rhombohedral BaReF6 (R-3, no. 148); r2SCAN+rVV10 (remark: doubtful: it includes the strain energy of another functional's geometry); E_f: -3.01 eV/atom
hexagonal In2TaAlB8 (P6/mmm, no. 191); SevenNet-l3i5 (machine-learned potential) (remark: without LO-TO splitting); highest optical phonon frequency at Γ: 794 cm^-1
triclinic LaIn2AuO6 (P-1, no. 2); GGA-PBEsol; calculated minimum direct band gap: 2.068 eV
tetragonal KLi2F3 (I4/mmm, no. 139); r²SCAN; lowest q = 0 optical phonon frequency ν_opt (minus sign if imaginary): 103.5 cm^-1; ⟨ε∞⟩: 1.986; long-wavelength refractive index n∞ averaged over polarisation directions: 1.409; birefringence (ne − no): 0.001
orthorhombic TaW2Cr (Imm2, no. 44); r²SCAN (remark: without LO-TO splitting); highest optical phonon frequency at Γ: 298 cm^-1
orthorhombic CaGa2O4 (Cmcm, no. 63); GGA-PBEsol; compression modulus: 176 GPa
BaSc2As2 (I4/mmm); OFR2; average volume per atom: 26.2 Å^3/atom
tetragonal Y2PdAg (P4/mmm, no. 123); PBEsol+DMFT; largest long-lived d-shell local moment in the paramagnetic state: 0.006 μ_B; highest instantaneous on-site magnetic moment of the d electrons: 0.746 μ_B; m*/m_band: 1.004
wurtzite SiC, [11-20] axis strained uniaxially by -0.5%; HSE; calculated VBM–CBM gap: 3.15 eV; vs experiment: unstrained SiC (2H, P63mc): band gap = 3.2 eV
CaScAu2Ga2 (P-3m1), at 8 GPa; GGA-PBEsol; lowest q = 0 optical phonon frequency ν_opt (minus sign if imaginary): 78.87 cm^-1
MgGeTeO6 (P312); r²SCAN; me*: 0.38 m0
rhombohedral TlScTe2 (R3m, no. 160); r²SCAN; calculated minimum direct band gap: 0.970 eV
orthorhombic ScGe (Cmcm, no. 63), +0.8% equibiaxial strain in (001); r²SCAN; average volume per atom: 19.3 Å^3/atom
cubic PtPb2 (Fm-3m, no. 225), at the lattice parameters of PtIn2; GGA-PBEsol; lowest q = 0 optical phonon frequency ν_opt (minus sign if imaginary): 130.2 cm^-1
orthorhombic Hf2ZrVN4 (Pmm2, no. 25); r²SCAN; ρ_calc: 10.44 g cm⁻³; mean nearest-neighbour (NN) spacing: 2.212 Å; lattice constant a: 3.070 Å; b: 5.412 Å; unit-cell parameter c: 5.313 Å; ⟨d⟩ from the V site to its 6 NNs: 2.199 Å
monoclinic ordered Cd0.5Hg0.25Zn0.25Se (Cm, no. 8), -0.8% equibiaxial strain in (001); PET-OMat-S (machine-learned potential) (remark: without LO-TO splitting); highest optical phonon frequency at Γ: 195 cm^-1